crystal & symmetry & case & method & remark & result & observed \\
\hline
rock-salt YSe & Fm-3m & - & r2SCAN meta-GGA & the lattice has imaginary phonons at 295 K in one or more functionals & a-axis length 5.760 angstrom & a = 5.71 Å (rock-salt) \\
C (carbon) & P63/mmc & graphitic phase & optB88-vdW & - & a-axis length 2.466 angstrom; cell parameter along the c axis 6.709 angstrom & - \\
zinc-substituted zincblende GaN with a cation-site dopant fraction of 6.25% balanced by vacancies at 2.08% of the nitrogen positions & - & fully relaxed, single Ga45Zn3N47 SQS & DFT (PBEsol) & not checked against measurements & a-axis lattice parameter 4.512 angstrom & - \\
NbIr & Pmma & - & r2SCAN meta-GGA & the lattice has imaginary phonons at 295 K in one or more functionals & a-axis length 13.7523 angstrom; lattice constant b 2.8576 angstrom; cell parameter along the c axis 4.8453 angstrom & - \\